DFT results

HfTeS$_2$, isolated sheet / DFT (PBEsol) / DOS near E$_F$ (about ±0.4 eV): 0.098 states/eV per atom
majindeite (Mo$_3$Mg$_2$O$_8$), substitutional P impurity at the O site (next to 1 Mg and 3 Mo), substituted fraction x = 1/16 / RPBE (remark: doubtful: the cell's symmetry or starting geometry may have kept it from a lower structure) / DOS near E$_F$ (about ±0.4 eV): 0.253 states/eV per atom
Fe5Co2Pd3 [P4/mmm] / DFT (PBEsol) / DOS near E$_F$ (about ±0.4 eV): 0.878 states/eV per atom / spin polarisation of the electronic states near the Fermi level: -62.49 % / max. atomic spin moment m$_s$: 3.001 μB
Nb2Si3C5 [Cm] / AM05 / DOS near E$_F$ (about ±0.4 eV): 0.481 states/eV per atom
Mo$_2$WNbS$_8$ [P3m1] / DFT-LDA (remark: doubtful) / DOS near E$_F$ (about ±0.4 eV): 0.188 states/eV per atom
CdSnSb2 [R3m], S substituting for Sb (next to 1 Cd and 3 Sn), 1 in 14 / DFT (PBEsol) / DOS near E$_F$ (about ±0.4 eV): 0.299 states/eV per atom
Ti$_2$ZrHfN$_4$ [P$\bar{1}$], substitutional vanadium impurity at the Ti site, substituted fraction x = 1/8 / r2SCAN meta-GGA / DOS near E$_F$ (about ±0.4 eV): 0.402 states/eV per atom
NbSi$_3$C$_4$ [P3m1] / DFT (PBE) / DOS near E$_F$ (about ±0.4 eV): 0.256 states/eV per atom